First-principles data

Within r2SCAN+SOC, Cl6GeK2Zn [R3] is found to have an atomic volume of 31.9 Å3/atom.
Within PBEsol+DMFT, Pb2MgCrO6 [I4/m] is found to have a largest local d moment surviving at long times in the paramagnet of 0.303 μ_B, a largest instantaneous d-shell magnetic moment of 1.795 μ_B and a quasiparticle mass renormalisation of 1.254.